crystal, system, method, remark, result
gaseous GaEt3(NH3), -, PBE0-D3(BJ), -, molecular dipole moment 3.68 D; HOMO eigenvalue -6.26 eV; calculated HOMO-LUMO energy gap 5.49 eV; E_ZPE 608.5 kJ mol⁻¹; standard molar entropy S°_m(298 K) 500 J/(mol K); harmonic frequency of the strongest IR band 3013 cm^-1
gaseous NbCl3, name: niobium trichloride, ωB97M-V without VV10//ωB97X-D3(BJ), -, electric dipole moment 0.95 D
gaseous LaCl3, name: lanthanum trichloride, ωB97M-V without VV10//ωB97X-D3(BJ), -, electric dipole moment 1.92 D
gaseous Fe(acac)3, acac: acetylacetonato, PBE0-D3(BJ), a ground state's spin is unsure, molecular dipole moment 0.39 D; HOMO eigenvalue -6.39 eV; calculated HOMO-LUMO energy gap 3.95 eV; E_ZPE 890.7 kJ mol⁻¹; standard molar entropy S°_m(298 K) 743 J/(mol K); harmonic frequency of the strongest IR band 1649 cm^-1
gaseous ZrCl3(NSi2H6), NSi2H6: disilylamido, PBE0-D3(BJ), -, molecular dipole moment 2.36 D; HOMO eigenvalue -8.43 eV; calculated HOMO-LUMO energy gap 6.23 eV; E_ZPE 157.7 kJ mol⁻¹; standard molar entropy S°_m(298 K) 477 J/(mol K); harmonic frequency of the strongest IR band 925 cm^-1
gaseous SnH2(NMe3), name: dihydrido(trimethylamine)tin, ωB97M-V without VV10//ωB97X-D3(BJ), -, electric dipole moment 4.50 D
gaseous TaCl4(hmds), hmds: bis(trimethylsilyl)amido, PBE0-D3(BJ), -, molecular dipole moment 4.93 D; HOMO eigenvalue -8.00 eV; calculated HOMO-LUMO energy gap 5.04 eV; E_ZPE 619.3 kJ mol⁻¹; standard molar entropy S°_m(298 K) 667 J/(mol K); harmonic frequency of the strongest IR band 916 cm^-1
an isolated pair of neutral O and Cs atoms, "lowest electronic state found, positive if the Cs end is positive", scalar-relativistic r2SCAN, -, net electric dipole at a pair distance of 0.2 Å 3.41 D; net electric dipole at a pair distance of 0.25 Å 2.72 D; net electric dipole at a pair distance of 0.3 Å 4.45 D; net electric dipole at a pair distance of 0.35 Å 2.95 D; net electric dipole at a pair distance of 0.4 Å -0.73 D; net electric dipole at a pair distance of 0.45 Å 0.26 D
gaseous AlCp, -, PBE0-D3(BJ), -, μ 1.09 D; energy of the highest occupied molecular orbital (HOMO) -6.00 eV; calculated HOMO–LUMO energy gap 5.73 eV; ZPVE 220.6 kJ mol⁻¹; S° at 298 K 290 J/(mol K)
gaseous MoCl4(NMe2), -, PBE0-D3(BJ), -, molecular dipole moment 4.95 D; HOMO eigenvalue -7.13 eV; calculated HOMO-LUMO energy gap 2.57 eV; E_ZPE 229.2 kJ mol⁻¹; standard molar entropy S°_m(298 K) 485 J/(mol K); harmonic frequency of the strongest IR band 389 cm^-1
"Cl–Fe pair (neutral atoms, isolated)", "lowest electronic state found, positive if the Fe end is positive", scalar-relativistic r2SCAN, -, net electric dipole at a pair distance of 1.1 Å 1.14 D; net electric dipole at a pair distance of 1.2 Å 1.56 D; net electric dipole at a pair distance of 1.3 Å 1.76 D; net electric dipole at a pair distance of 1.4 Å 1.94 D; net electric dipole at a pair distance of 1.5 Å 2.16 D; net electric dipole at a pair distance of 1.6 Å 2.45 D
"He–Ca pair (neutral atoms, isolated)", "lowest electronic state found, positive if the Ca end is positive", scalar-relativistic r2SCAN, -, net electric dipole at a pair distance of 0.6 Å 2.51 D; net electric dipole at a pair distance of 0.7 Å 3.06 D; net electric dipole at a pair distance of 0.8 Å 3.20 D; net electric dipole at a pair distance of 0.9 Å 2.88 D; net electric dipole at a pair distance of 1 Å 2.20 D; net electric dipole at a pair distance of 1.1 Å 1.36 D